When tetragonal RuCo$_7$ (I4/mmm) is calculated with r²SCAN, the near-Fermi-level density of states (DOS, window half-width ≈ 0.2 eV) is 0.884 states/eV per atom, the near-E$_F$ spin polarization is -71.52 % and the maximum site-projected spin moment is 2.019 Bohr magnetons. When tetragonal RuTiHf$_2$ (P4/mmm) (-1.5% equibiaxial strain in (001)) is calculated with PBEsol, the near-Fermi-level density of states (DOS, window half-width ≈ 0.2 eV) is 1.219 states/eV per atom, the average Fermi velocity is 3.033 10⁵ m/s and the mean biaxial stress (tension positive) is -3.368 GPa. When Fe2Co3Ga (C2/m) is calculated with r²SCAN, the calculated energy band gap is 0.0 eV. When B2 RhMn is calculated with WC, the optical reflectivity at a wavelength of 589 nm is 55.36 %, the index of refraction at 589 nm is 3.258, the k (589 nm) is 3.326, the index of refraction at 193 nm is 0.899 and the k (193 nm) is 1.948. When C10H10Br6IN2P (C2/m) (at 1 GPa) is calculated with LDA, the mean atomic volume is 14 A^3/atom. We ran MACE-MPA-0 (machine-learned potential) on Rb$_2$KCu$_3$Bi$_2$ (#166) and found that its bulk modulus B$_0$ is 19 GPa. When tetragonal SnGa$_3$Ag$_2$Sc$_6$ (I4mm) is calculated with HSE06, the near-Fermi-level density of states (DOS, window half-width ≈ 0.4 eV) is 0.511 states/eV per atom. When monoclinic Ti$_{10}$B$_5$CSi$_4$ (Pm) is calculated with r²SCAN, the near-Fermi-level density of states (DOS, window half-width ≈ 0.4 eV) is 0.438 states/eV per atom. When PuCo3 (R-3m) (+1% biaxial strain in the (0001) plane) is calculated with r²SCAN, the calculated energy band gap is 0.0 eV. When Ti5Sb (Cmmm) is calculated with MS2, the near-Fermi-level density of states (DOS, window half-width ≈ 0.2 eV) is 1.130 states/eV per atom. When monoclinic Ag$_2$Au$_6$Mn (C2/m) (+2.4% equibiaxial strain in (100)) is calculated with HSE06, the calculated energy band gap is 0.0 eV. We ran r²SCAN on tetragonal AlCo$_3$Nb$_2$ (P4/mmm) (+3% equibiaxial strain in (110)) and found that its a is 2.772 Å, its unit-cell edge length c is 10.40 Å, its volumetric mass density is 8.110 g/cm^3, its nearest-neighbor distance averaged over all atoms is 2.533 Å, its smallest first-neighbour distance of aluminum is 2.422 Å and its longest Al–neighbour distance in the first coordination sphere is 2.522 Å.